Calculated properties

| compound | system | method | remark | result |
|---|---|---|---|---|
| the reaction Sc(MeCp)3* → Sc(cyclo[C(CH2)CHCHCHCH])(MeCp)2* + H* on Al/Sc-terminated Al3Sc(111) precovered with 2.5 CH3CH(CH2)CH3 per nm² | 2.03 nm² cell | harmonic transition-state theory on rev-vdW-DF2 | this method missed its lab check on clean surfaces' barriers; the surface itself rearranges; the layer rearranges into a higher form than its reference, and a lower one may exist; any barrier to entering the layer is left out; may be too fast, as any rise to the separated fragments isn't counted | log10 of the reactive sticking probability at 300 °C, assuming no blocking by the layer -3.0 |
| reaction Rh(CH2CHCHCH2)(Cp)* → Rh(cyclo[CCHCHCHCH])(CH2CHCHCH2)* + H* on Rh(100) | - | harmonic transition-state theory on rev-vdW-DF2 | this method missed its lab check on barriers; it probably has a faster way to split | common logarithm of the reaction probability per molecule striking the surface from the gas at 300 °C 0.0 |
| reaction Ru(CH2CHCHCH2)(PhEt)* → Ru(PhEt)* + CH2CHCHCH2* on Ru(10-15) precovered with 11.8 H per nm² | 1.69 nm² cell, PhEt: ethylbenzene | harmonic transition-state theory on optB88-vdW//rev-vdW-DF2 | the same calculation in rev-vdW-DF2 missed its lab check on clean surfaces' barriers; may be too fast, as any rise to the separated fragments isn't counted | log10 of the reactive sticking probability at 300 °C, assuming no blocking by the layer 0.0 |
| elementary step CH3CH2OH* → CH3CH2O* + H* on CH2CHCH2-covered Ir(111) with 2.9 preadsorbed CH2CHCH2 per nm² | in-plane cell area 1.03 nm² | harmonic transition-state theory on r2SCAN+rVV10//rev-vdW-DF2 | the same calculation in rev-vdW-DF2 missed its lab check on clean surfaces' barriers; any barrier to entering the layer is left out | log10 of the reactive sticking probability at 300 °C, assuming no blocking by the layer -2.8 |
| the reaction H2* → 2 H* on Si-terminated Mo3Si(110) precovered with 17.7 H per nm² | 1.35 nm² cell | harmonic transition-state theory on RPBE//rev-vdW-DF2 | the layer rearranges into a higher form than its reference, and a lower one may exist; the search may have missed a lower arrangement of the layer | log10 of the reactive sticking probability at 300 °C, assuming no blocking by the layer -6.8 |
| dissociation of Ti(CH3)Cl3* into TiCl3* and CH3* on the Al-terminated Al3Ti(110) slab precovered by CH3 at 7.1 per nm² | in-plane cell area 1.4 nm² | harmonic transition-state theory on rev-vdW-DF2 | this method missed its lab check on clean surfaces' barriers; the layer has a lower arrangement that the search missed; the saddle has no imaginary mode on a rigid slab; the program warned about an electronic state; the search may have missed a lower arrangement of the layer; the layer is metastable; a lower path may have been missed; may be too fast, as any rise to the separated fragments isn't counted | log10 of the reactive sticking probability at 300 °C, assuming no blocking by the layer -13.5 |
| splitting of CoH(PF3)4* into CoH(PF3)3* and PF3* on the silicon-terminated (111) face of CoSi2 already carrying 4.7 adsorbed iodine atoms per square nanometer | in-plane cell area 1.49 nm² | harmonic transition-state theory on RPBE//rev-vdW-DF2 | only an estimate, as no saddle converged; may be too fast, as any rise to the separated fragments isn't counted | log10 of the reactive sticking probability at 300 °C, assuming no blocking by the layer -22.9 |
| the reaction SiCl4* → SiCl3* + Cl* on Ni/Si-terminated NiSi(111) precovered with 1.7 CH2CHCH2 per nm² | 1.16 nm² cell | harmonic transition-state theory on RPBE//rev-vdW-DF2 | DFT didn't follow the whole path; may be too fast, as any rise to the separated fragments isn't counted | log10 of the reactive sticking probability at 300 °C, assuming no blocking by the layer -13.3 |
| the reaction Al(CH3)3* → Al(CH3)2* + CH3* on Al-terminated RuAl(100) precovered with 13.0 F per nm² | 1.07 nm² cell | harmonic transition-state theory on RPBE//rev-vdW-DF2 | the surface itself rearranges; the layer rearranges into a higher form than its reference, and a lower one may exist; any barrier to entering the layer is left out; an earlier saddle may be higher | log10 of the reactive sticking probability at 300 °C, assuming no blocking by the layer -9.4 |
| splitting of surface-bound SiH2I2 into adsorbed SiHI2 and one hydrogen adatom on the silicon-terminated (10-12) face of TaSi2 precovered with 6.5 iodine atoms per square nanometer | in-plane cell area 1.53 nm² | harmonic transition-state theory on RPBE//rev-vdW-DF2 | the barrier may be far too high, as the path may not begin at the reactant's lowest pose; the surface itself rearranges; the search may have missed a lower arrangement of the layer; a lower path, on which other bonds change too, may exist; any barrier to entering the layer is left out | log10 of the reactive sticking probability at 300 °C, assuming no blocking by the layer -35.3 |
| the reaction H2* → 2 H* on Si-terminated tetragonal WSi2(112) precovered with 14.5 Si per nm² | 1.24 nm² cell | harmonic transition-state theory on optB88-vdW//rev-vdW-DF2 | the same calculation in rev-vdW-DF2 missed its lab check on clean surfaces' barriers; the surface itself rearranges; the layer rearranges into a lower form than its reference; the search may have missed a lower arrangement of the layer | common logarithm of the reaction probability per molecule striking the surface from the gas at 300 °C -4.1 |
| splitting of surface-bound SiH3Cl into adsorbed SiH3 and one chlorine adatom on the silicon-terminated (10-12) face of NbSi2 precovered with 16.3 fluorine atoms per square nanometer | in-plane cell area 1.53 nm² | harmonic transition-state theory on RPBE//rev-vdW-DF2 | the layer has a lower arrangement that the search missed; the barrier may be too high, as the path starts above the reactants' lowest state; the saddle has no imaginary mode on a rigid slab; the surface itself rearranges; the layer rearranges into a higher form than its reference, and a lower one may exist; may include a further rebuilding of the surface | log10 of the reactive sticking probability at 300 °C, assuming no blocking by the layer -46.6 |
| reaction MoCp2Cl2* → MoCp2Cl* + Cl* on Mo(110) precovered with 11.4 Si per nm² | in-plane cell area 1.75 nm² | harmonic transition-state theory on rev-vdW-DF2 | this method missed its lab check on clean surfaces' barriers; may be too fast, as any rise to the separated fragments isn't counted | common logarithm of the reaction probability per molecule striking the surface from the gas at 300 °C 0.0 |
| the reaction Si3H8* → SiH3SiHSiH3* + H* on Si-terminated NiSi2(111) precovered with 7.8 CO per nm² | 1.15 nm² cell | harmonic transition-state theory on RPBE//rev-vdW-DF2 | the layer has a lower arrangement that the search missed; counts from the reactant's rearranged layer; the top may be too high, as its layer is in a higher form than the reactant's; the layer is metastable | log10 of the reactive sticking probability at 300 °C, assuming no blocking by the layer -19.7 |
| the reaction Cu(iPr-amd)* → Cu(CH3CH(CH2)NC(CH3)NCH(CH3)CH3)* + H* on Al-terminated θ-CuAl2(001) precovered with 5.5 C2H5 per nm² | 1.83 nm² cell, iPr-amd: N,N'-diisopropylacetamidinate | harmonic transition-state theory on r2SCAN+rVV10//rev-vdW-DF2 | the same calculation in rev-vdW-DF2 missed its lab check on clean surfaces' barriers; the surface itself rearranges; the layer rearranges into a higher form than its reference, and a lower one may exist; may be too fast, as any rise to the separated fragments isn't counted | log10 of the reactive sticking probability at 300 °C, assuming no blocking by the layer -0.5 |
| reaction SiH2I2* → SiHI2* + H* on Si-terminated IrSi(011) (axes b < a < c) precovered with 4.4 PF3 per nm² | in-plane cell area 1.57 nm² | harmonic transition-state theory on RPBE//rev-vdW-DF2 | the barrier may be too low, as DFT didn't follow the whole path | log10 of the reactive sticking probability at 300 °C, assuming no blocking by the layer -28.0 |
| the reaction SiCl4* → SiCl3* + Cl* on Si-terminated tetragonal MoSi2(112) precovered with 8.1 Cl per nm² | 1.24 nm² cell | harmonic transition-state theory on RPBE//rev-vdW-DF2 | the layer has a lower arrangement that the search missed; the saddle has no imaginary mode on a rigid slab; the surface itself rearranges; the layer rearranges into a higher form than its reference, and a lower one may exist; may include a further rebuilding of the surface; the saddle is mainly another motion than the bond's breaking; may be too fast, as any rise to the separated fragments isn't counted | log10 of the reactive sticking probability at 300 °C, assuming no blocking by the layer -38.2 |
| the reaction HCl* → Cl* + H* on Si-terminated PtSi(011) (axes b < a < c) precovered with 10.1 F per nm² | 1.58 nm² cell | harmonic transition-state theory on optB88-vdW//rev-vdW-DF2 | the same calculation in rev-vdW-DF2 missed its lab check on clean surfaces' barriers; the layer has a lower arrangement that the search missed; the barrier may be far too high, as the path may not begin at the reactant's lowest pose; the surface itself rearranges; counts from the reactant's rearranged layer; the top may be too high, as its layer is in a higher form than the reactant's; may include a further rebuilding of the surface; the saddle is mainly another motion than the bond's breaking | log10 of the reactive sticking probability at 300 °C, assuming no blocking by the layer -5.9 |
| dissociation of adsorbed SiH3N(CH3)2 into adsorbed SiH2N(CH3)2 and H on the Si-terminated C54-TiSi2(111) surface precovered with 4.4 CH3CH(CH3)O/nm² | in-plane cell area 1.36 nm² | harmonic transition-state theory on optB88-vdW//rev-vdW-DF2 | the same calculation in rev-vdW-DF2 missed its lab check on clean surfaces' barriers; the layer has a lower arrangement that the search missed; the surface itself rearranges; counts from the reactant's rearranged layer; the top may be too high, as its layer is in a higher form than the reactant's; the search may have missed a lower arrangement of the layer; may be too fast, as any rise to the separated fragments isn't counted | log10 of the reactive sticking probability at 300 °C, assuming no blocking by the layer -16.5 |